According to HSE06, the (10-10) surface of Sc3RuCo2Sn3 (P-62m) (6.4 Å film) has a density of states within about 0.2 eV of the Fermi level of 0.323 states/eV per atom, a spin polarisation near the Fermi level of 3.83 % and a largest spin moment on one atom of 1.615 μB.